DFT results

[HSE06 hybrid DFT] ZnSe (zinc selenide), slab cut parallel to the (110) plane, about 8 Å thick, with S for the outermost Se: theoretical band-gap energy = 3.07 eV
[HSE06 hybrid DFT] PbCdSSe (11-20) surface in R3m, 6.3 Å film: theoretical band-gap energy = 2.36 eV